DFT results

1. TiCoRhGe (F-43m): r²SCAN elastic constant C11 250 GPa, elastic constant C12 176 GPa, elastic constant C44 109 GPa
2. titania-B: r²SCAN elastic constant C11 305 GPa, elastic constant C12 155 GPa, elastic constant C13 138 GPa, elastic constant C22 341 GPa, elastic constant C23 120 GPa, elastic constant C33 324 GPa
3. C16H16CoN2O4 (P-1): r²SCAN+rVV10 elastic constant C24 4.8 GPa, elastic constant C25 -6.4 GPa, elastic constant C26 4.2 GPa, elastic constant C34 32.7 GPa, elastic constant C35 -18.2 GPa, elastic constant C36 -6.6 GPa
4. SrAs2S4 (P1): r²SCAN+rVV10 elastic constant C44 4.3 GPa, elastic constant C55 2.9 GPa, elastic constant C66 16.6 GPa, elastic constant C14 1.3 GPa, elastic constant C15 -2.6 GPa, elastic constant C16 -6.5 GPa